Calculated properties

Compound & Symmetry & Functional & Result \\
\hline
monoclinic Ba$_{2}$Pd$_{6}$InGe & C2/m, No. 12 & r²SCAN & imaginary part of the interband dielectric function at 0.5 eV 39; imaginary part of the interband dielectric function at 0.75 eV 33; imaginary part of the interband dielectric function at 1 eV 20; imaginary part of the interband dielectric function at 1.25 eV 18; imaginary part of the interband dielectric function at 1.5 eV 16; imaginary part of the interband dielectric function at 2 eV 19 \\
tetragonal Mn$_{3}$Al & I4/mmm, No. 139 & r²SCAN & imaginary part of the interband dielectric function at 0.5 eV 63; imaginary part of the interband dielectric function at 0.75 eV 47; imaginary part of the interband dielectric function at 1 eV 29; imaginary part of the interband dielectric function at 1.25 eV 22; imaginary part of the interband dielectric function at 1.5 eV 20; imaginary part of the interband dielectric function at 2 eV 21 \\
tetragonal LaMg$_{2}$PtAu & I4mm, No. 107 & r²SCAN & imaginary part of the interband dielectric function at 0.5 eV 97; imaginary part of the interband dielectric function at 0.75 eV 60; imaginary part of the interband dielectric function at 1 eV 32; imaginary part of the interband dielectric function at 1.25 eV 20; imaginary part of the interband dielectric function at 1.5 eV 13; imaginary part of the interband dielectric function at 2 eV 14 \\
rhombohedral RbCu$_{4}$P$_{2}$ & R-3m, No. 166 & r²SCAN & imaginary part of the interband dielectric function at 3 eV 10; imaginary part of the interband dielectric function at 5 eV 6.1 \\
monoclinic Ba$_{2}$Cu$_{4}$Zn$_{5}$ & C2/m, No. 12 & r²SCAN & imaginary part of the interband dielectric function at 3 eV 7.6; imaginary part of the interband dielectric function at 5 eV 4.0 \\
monoclinic Ca$_{3}$In$_{8}$ & C2/m, No. 12 & r²SCAN & imaginary part of the interband dielectric function at 0.5 eV 82; imaginary part of the interband dielectric function at 0.75 eV 45; imaginary part of the interband dielectric function at 1 eV 35; imaginary part of the interband dielectric function at 1.25 eV 28; imaginary part of the interband dielectric function at 1.5 eV 24; imaginary part of the interband dielectric function at 2 eV 23 \\
orthorhombic MnSe$_{2}$ & Cmce, No. 64 & r²SCAN+rVV10 & imaginary part of the interband dielectric function at 0.5 eV 5.4; imaginary part of the interband dielectric function at 0.75 eV 9.9; imaginary part of the interband dielectric function at 1 eV 21; imaginary part of the interband dielectric function at 1.25 eV 23; imaginary part of the interband dielectric function at 1.5 eV 17; imaginary part of the interband dielectric function at 2 eV 13 \\
orthorhombic Nb$_{2}$Rh$_{5}$Ga & Pbam, No. 55 & r²SCAN & imaginary part of the interband dielectric function at 0.5 eV 47; imaginary part of the interband dielectric function at 0.75 eV 42; imaginary part of the interband dielectric function at 1 eV 37; imaginary part of the interband dielectric function at 1.25 eV 33; imaginary part of the interband dielectric function at 1.5 eV 33; imaginary part of the interband dielectric function at 2 eV 39 \\
orthorhombic Y$_{2}$Ni$_{2}$Zn & Immm, No. 71 & r²SCAN & imaginary part of the interband dielectric function at 0.5 eV 42; imaginary part of the interband dielectric function at 0.75 eV 49; imaginary part of the interband dielectric function at 1 eV 39; imaginary part of the interband dielectric function at 1.25 eV 29; imaginary part of the interband dielectric function at 1.5 eV 21; imaginary part of the interband dielectric function at 2 eV 18 \\
hexagonal SrPd$_{2}$Ag$_{3}$ & P6/mmm, No. 191 & r²SCAN & imaginary part of the interband dielectric function at 3 eV 8.6; imaginary part of the interband dielectric function at 5 eV 3.2 \\
tetragonal BaHg$_{2}$Tl$_{2}$ & P4$_{2}$/mnm, No. 136 & r²SCAN & imaginary part of the interband dielectric function at 3 eV 12; imaginary part of the interband dielectric function at 5 eV 2.9 \\
tetragonal V$_{2}$AuSn & I4/mmm, No. 139 & r²SCAN & imaginary part of the interband dielectric function at 0.5 eV 15; imaginary part of the interband dielectric function at 0.75 eV 23; imaginary part of the interband dielectric function at 1 eV 20; imaginary part of the interband dielectric function at 1.25 eV 16; imaginary part of the interband dielectric function at 1.5 eV 15; imaginary part of the interband dielectric function at 2 eV 24 \\
tetragonal FrKTe$_{4}$ & P4/mmm, No. 123 & r²SCAN+rVV10 & imaginary part of the interband dielectric function at 0.5 eV 20; imaginary part of the interband dielectric function at 0.75 eV 3.9; imaginary part of the interband dielectric function at 1 eV 1.5; imaginary part of the interband dielectric function at 1.25 eV 0.76; imaginary part of the interband dielectric function at 1.5 eV 0.46; imaginary part of the interband dielectric function at 2 eV 0.23 \\
Hf4IrPt3 & Pmm2 & r²SCAN & imaginary part of the interband dielectric function at 3 eV 15; imaginary part of the interband dielectric function at 5 eV 13 \\
tetragonal Cu$_{6}$TiMoSe$_{8}$ & P-42m, No. 111 & r²SCAN & imaginary part of the interband dielectric function at 3 eV 8.2; imaginary part of the interband dielectric function at 5 eV 4.9 \\
hexagonal LaHfGe$_{3}$ & P6$_{3}$/mmc, No. 194 & r²SCAN & imaginary part of the interband dielectric function at 0.5 eV 38; imaginary part of the interband dielectric function at 0.75 eV 23; imaginary part of the interband dielectric function at 1 eV 25; imaginary part of the interband dielectric function at 1.25 eV 37; imaginary part of the interband dielectric function at 1.5 eV 27; imaginary part of the interband dielectric function at 2 eV 23 \\